DFT results

The reaction RuO4 → RuO3* + O* at a full inhibitor layer of diethyl sulfide (bound by Et2S → C2H5S* + C2H5*; 2.2 per nm²), less one molecule per cell, on clean TiN(100) (in-plane cell area 1.78 nm²) was studied in rev-vdW-DF2//r2SCAN+rVV10 (remark: not checked against measurements; other bonds change too), where its reaction energy to the adsorbed products, relative to the separated reactants equals -6.65 eV. Within ωB97M-V//r2SCAN+rVV10, the reaction [C6H6N]* + Hf(OiPr)4 → OiPr* + [C6H6N]Hf(OiPr)3 (Hf(OiPr)4 = tetraisopropoxohafnium) at a full inhibitor layer of aniline (bound by aniline + OH* → C6H6N* + H2O; 4.2 per nm²) on amorphous HfO₂ with 6.7×10¹⁴ OH/cm² (in-plane cell area 1.19 nm²) (remark: not checked against measurements; one patch of a glass that a learned potential made) is found to have a reaction energy to the adsorbed products, relative to the separated reactants of -0.63 eV. Within ωB97M-V//r2SCAN+rVV10, the reaction RuO4 → RuO4 (which only trades O with the surface, and is left with no bond to it) on α-cristobalite SiO₂(101) surface with 4.9 Cl atoms per nm² (in-plane cell area 1.63 nm²) (remark: not checked against measurements; a product has no bond to the surface, and might desorb; other bonds change too) is found to have a reaction energy to the adsorbed products, relative to the separated reactants of -0.35 eV. The reaction Ru(tmm)(CO)3 → Ru(tmm)(CO)2* + CO* (Ru(tmm)(CO)3 = tricarbonyl(trimethylenemethane)ruthenium) at a full inhibitor layer of phenol (bound by phenol → C6H5O* + ½ H2; 2.5 per nm²) on Ru (0001), bare (in-plane cell area 1.57 nm²) was studied in rev-vdW-DF2//r2SCAN+rVV10 (remark: not checked against measurements; the inhibitors move aside, over an unknown barrier), where its reaction energy to the adsorbed products, relative to the separated reactants equals 0.01 eV. The reaction Ru(PhEt)(Et-chd) → Ru(Et-chd)* + PhEt* (Ru(PhEt)(Et-chd) = (1-ethyl-1,4-cyclohexadiene)(ethylbenzene)ruthenium) at a full inhibitor layer of acetylacetone (enol) (bound by Hacac → C5H7O2* + ½ H2; 2.7 per nm²), less one molecule per cell, on Cu (111), bare (in-plane cell area 1.48 nm²) was studied in optB88-vdW//r2SCAN+rVV10 (remark: not checked against measurements; the inhibitors move aside, over an unknown barrier), where its reaction energy to the adsorbed products, relative to the separated reactants equals -1.18 eV. Within rev-vdW-DF2//r2SCAN+rVV10, the reaction [C4H9S]* + AlMe3 → Me* + [C4H9S]AlMe2 (AlMe3 = trimethylaluminium) at a full inhibitor layer of butanethiol (bound by BuSH → C4H9S* + ½ H2; 6.1 per nm²) on bare W(110) (1.48 nm² cell) (remark: not checked against measurements) is found to have a reaction energy to the adsorbed products, relative to the separated reactants of 2.10 eV. The reaction Ge2H6 → GeH2(GeH3)* + H* (opening one of the surface's Si-Si bonds) on H/Si(110) (1 H on each first-layer Si) (in-plane cell area 1.25 nm²) was studied in ωB97M-V//r2SCAN+rVV10 (remark: not checked against measurements; other bonds change too), where its reaction energy to the adsorbed products, relative to the separated reactants equals 0.49 eV. Within rev-vdW-DF2//r2SCAN+rVV10, the reaction C4H10O3P* + H2 → BuPO3H2 + H* at a full inhibitor layer of butylphosphonic acid (bound by BuPO3H2 + OH* → PC4H10O3* + H2O; 1.4 per nm²) on OH-terminated a-WO₃ (4.1 OH/nm²) as a model for tungsten native oxide (in-plane cell area 1.46 nm²) (remark: r2SCAN+rVV10 missed its lab check on layers' densities and losses; one patch of a glass that a learned potential made) is found to have a reaction energy to the adsorbed products, relative to the separated reactants of 1.31 eV.